Cu4Pt5 in I4/mmm, (100) facet, slab thickness = 4.0 Å; MACE-MPA-0 (machine-learned potential); surface energy 1.63 J/m2
RhIr2 in I4_1/amd, (001) facet, slab thickness = 11.4 Å; optB88-vdW (remark: doubtful: it includes the strain energy of another functional's geometry); surface energy 2.91 J/m2
ZnTi6As2 in P-62m, (10-10) facet, slab thickness = 5.9 Å; r2SCAN meta-GGA; surface energy 2.05 J/m2
CoGe2 in I4/mcm, (101) surface, 9.4 Å film; HSE06 hybrid DFT (remark: doubtful: it includes the strain energy of another functional's geometry); surface energy 1.06 J/m2
Ni8Fe3 in C2/m, (001) facet, slab thickness = 8.6 Å; DFT (PBEsol); surface energy 2.94 J/m2
TaNb3C2N2 in P-6m2, (11-20) surface, 6.0 Å film; DFT (PBEsol); surface energy 3.26 J/m2
Mg2Ga in P-62m, (10-10) surface, 13.4 Å film; DFT (PBEsol); surface energy 0.83 J/m2
Al3Ga2PtSc3 in P-62m, (10-10) facet, slab thickness = 11.5 Å; MACE-MPA-0 (machine-learned potential); surface energy 1.43 J/m2
Cu2LaP2 in P4/nmm, (100) facet, slab thickness = 8.4 Å; HSE06 hybrid DFT (remark: doubtful: it includes the strain energy of another functional's geometry); surface energy 0.80 J/m2
Ni3Mg in P6_3/mmc, (0001) facet, slab thickness = 6.2 Å; SevenNet-l3i5 (machine-learned potential); surface energy 1.47 J/m2
HfBe2 in P6/mmm, (11-20) facet, slab thickness = 5.6 Å; MACE-MPA-0 (machine-learned potential); surface energy 2.14 J/m2
Ni3PtSi4 in P2_1/m, (010) facet, slab thickness = 5.1 Å; r2SCAN+rVV10 (remark: doubtful: it includes the strain energy of another functional's geometry); surface energy 2.07 J/m2
InAlN2 in Pna21, (010) surface, 16.6 Å film; PET-OMAD-S (machine-learned potential); surface energy 1.83 J/m2
NaCeSe2 in R-3m, (11-20) surface, 12.7 Å film; PBEsol+SOC (remark: doubtful: differences from other cells or methods may come from unequal k-meshes, smearings or other settings); surface energy 0.74 J/m2
CrV5 in Cmmm, (100) facet, slab thickness = 4.1 Å; DFT-LDA (remark: doubtful: it includes the strain energy of another functional's geometry); surface energy 2.87 J/m2
Nb2Ta6Ti in P-3m1, (11-20) facet, slab thickness = 9.2 Å; r2SCAN meta-GGA; surface energy 2.41 J/m2